Computed values

Within PET-OMat-S (machine-learned potential), CaAl2O4 in P21/m (-1.2% uniaxial strain along [100]) is found to have an energy difference ΔE with respect to the unstrained lattice of 1.795 meV/atom and a uniaxial stress (tension positive) of -4.536 GPa.
Zn2Au2Ba in No. 139 was studied in r2SCAN, where its crystallographic density D_x equals 9.610 g cm⁻³, its average distance from each atom to its closest neighbor equals 2.808 Å, its lattice parameter a equals 4.527 Å, its cell parameter along the c axis equals 11.16 Å and its avg. NN distance at the Zn site (4 neighbors) equals 2.632 Å.
HgBaAsH in No. 129 was studied in LDA, where its mean atomic volume equals 21 Å³/atom.
Within PBEsol, Zn2CdMgTe4 in No. 121 is found to have a formation energy per atom of -0.5 eV atom⁻¹.
half-Heusler IrTiSb in No. 216 was studied in mBJ, where its electron effective mass m* equals 0.68 mₑ.
AlCuHf2 in No. 38 was studied in PBEsol, where its Voigt-Reuss-Hill Poisson ratio ν_VRH equals 0.285, its v_L (polycrystal) equals 4.473 km/s, its transverse sound velocity v_t of the polycrystalline aggregate equals 2.454 km/s and its θ_D from elastic constants equals 313.0 K.
Within PBEsol, Y2S2Se in No. 71 is found to have an ε(0) of 15.
Within MS-B86bl, ScZrCu2 in P4mm is found to have a formation energy per atom of -0.1 eV atom⁻¹.